## LaP3O9 (C2221)
r2SCAN results
remark: doubtful
hole mass (harmonic mean over directions): 3.204 m_e

## hafnium tungsten silicide Hf4WSi5 (R-3m), at 3 GPa
r2SCAN results
volume: 17.9 Å³/atom

## magnesium zinc oxide MgZnO2 (R-3m), +0.8% biaxial strain in the (0001) plane
MACE-MPA-0 (machine-learned potential) results
volume: 10.0 Å³/atom

## scandium aluminum nitride ScAlN2 (R-3m)
WC results
theoretical smallest direct gap: 2.504 eV

## Ru-Rh compound RuRh (C2)
revTPSS results
theoretical band gap: 0.00 eV

## AuCu3-type LaSn3
r2SCAN results
remark: doubtful
density of states within about 0.2 eV of the Fermi level: 0.556 states/eV per atom

## Ca-Ho-Pd compound CaHoPd2 (Fm-3m), +3% biaxial strain in the (001) plane
PBE results
remark: not the ground state
mean Fermi velocity: 0.387 10⁵ m/s
spin polarisation near the Fermi level: -95.03 %
largest spin moment on one atom: 3.583 μB

## B2 ScRu (Pm-3m), +1.5% uniaxial strain along [110]
PBE results
lowest optical phonon at the zone centre (negative if imaginary): 202.3 cm⁻¹